DFT results

Task: estimate the PET-OMat-S (machine-learned potential) result for hexagonal TiNb2 (P63/mmc, hexagonal) (remark: doubtful: the cell and its end members may not have kept one structure).
Answer: alloy formation energy referenced to the P6/mmm phases of titanium and niobium 8.617 meV/atom